With ωB97M-V//PBE0-D3(BJ), we obtain for the gas-phase reaction SiF3(OEt) → SiF3 + OEt (remark: not checked against measurements) a bond dissociation enthalpy at 298 K of 524.2 kJ/mol, a Gibbs energy of reaction at 298 K and 1 bar of 469 kJ/mol, a Gibbs energy of reaction at 500 K and 1 bar of 430 kJ/mol and a Gibbs energy of reaction at 700 K and 1 bar of 390 kJ/mol.
With r²SCAN-D4//PBE0-D3(BJ), we obtain for the gas-phase reaction CuCp(C2H4) → CuCp + C2H4 (remark: this method missed its lab check) a bond dissociation enthalpy at 298 K of 219.2 kJ/mol.
Calculations on the gas-phase reaction Ru(guan)2 → Ru(guan) + guan (guan: N,N'-diisopropyl-2-dimethylamidoguanidinato) with ωB97M-V//PBE0-D3(BJ) (remark: not checked against measurements; a ground state's spin is unsure) yield a bond dissociation enthalpy at 298 K of 440.7 kJ/mol, a Gibbs energy of reaction at 298 K and 1 bar of 368 kJ/mol, a Gibbs energy of reaction at 500 K and 1 bar of 319 kJ/mol and a Gibbs energy of reaction at 700 K and 1 bar of 270 kJ/mol.
With PBE0-D3(BJ), we obtain for the gas-phase reaction FeCpH(CO)2 → FeH(CO)2 + Cp (remark: not checked against measurements; a ground state's spin is unsure) a bond dissociation enthalpy at 298 K of 388.9 kJ/mol and a reaction entropy at 298 K and 1 bar of 252 J/(mol K).
Calculations on the gas-phase reaction GeCl3(NHMe) → GeCl3 + NHMe with ωB97M-V//PBE0-D3(BJ) (remark: not checked against measurements) yield a bond dissociation enthalpy at 298 K of 321.0 kJ/mol, a Gibbs energy of reaction at 298 K and 1 bar of 269 kJ/mol, a Gibbs energy of reaction at 500 K and 1 bar of 233 kJ/mol and a Gibbs energy of reaction at 700 K and 1 bar of 197 kJ/mol.
With r²SCAN-D4//PBE0-D3(BJ), we obtain for the gas-phase reaction ZnH(OiPr) → ZnH + OiPr (remark: not checked against measurements) a bond dissociation enthalpy at 298 K of 355.2 kJ/mol.
Calculations on the gas-phase reaction TaF5(OMe2) → TaF5 + Me2O with r²SCAN-D4//PBE0-D3(BJ) (remark: not checked against measurements) yield a bond dissociation enthalpy at 298 K of 101.1 kJ/mol.
With r²SCAN-D4//PBE0-D3(BJ), we obtain for the gas-phase reaction IrI4 → IrI3 + I (remark: not checked against measurements; a ground state's spin is unsure) a bond dissociation enthalpy at 298 K of 169.6 kJ/mol.
With PBE0-D3(BJ), we obtain for the gas-phase reaction Ti(NH2)3(NMe2) → Ti(NH2)3 + NMe2 (remark: not checked against measurements) a bond dissociation enthalpy at 298 K of 298.2 kJ/mol and a reaction entropy at 298 K and 1 bar of 181 J/(mol K).
With CCSD(T)//PBE0-D3(BJ), we obtain for the gas-phase reaction SiMe3(OiPr) → SiMe3 + OiPr (remark: not checked against measurements) a bond dissociation enthalpy at 298 K of 503.0 kJ/mol.
With PBE0-D3(BJ), we obtain for the gas-phase reaction BH2(NiPr2) → BH2 + NiPr2 (remark: not checked against measurements) a bond dissociation enthalpy at 298 K of 533.3 kJ/mol and a reaction entropy at 298 K and 1 bar of 185 J/(mol K).
With PBE0-D3(BJ), we obtain for the gas-phase reaction MoO2(NEt2)2 → MoO2(NEt2) + NEt2 (remark: not checked against measurements) a bond dissociation enthalpy at 298 K of 318.8 kJ/mol and a reaction entropy at 298 K and 1 bar of 211 J/(mol K).
With CCSD(T)//PBE0-D3(BJ), we obtain for the gas-phase reaction La(OSiMe3)3 → La(OSiMe3)2 + OSiMe3 (remark: not checked against measurements) a bond dissociation enthalpy at 298 K of 532.8 kJ/mol.
With ωB97M(2)//PBE0-D3(BJ), we obtain for the gas-phase reaction AlH3(NH2Me) → AlH3 + MeNH2 (remark: this method missed its lab check) a bond dissociation enthalpy at 298 K of 127.8 kJ/mol.
Calculations on the gas-phase reaction SnMe2F2 → SnMeF2 + Me with PBE0-D3(BJ) yield a bond dissociation enthalpy at 298 K of 280.5 kJ/mol and a reaction entropy at 298 K and 1 bar of 161 J/(mol K).
With PBE0-D3(BJ), we obtain for the gas-phase reaction PH2(NCO) → PH2 + NCO (remark: not checked against measurements) a bond dissociation enthalpy at 298 K of 347.9 kJ/mol and a reaction entropy at 298 K and 1 bar of 148 J/(mol K).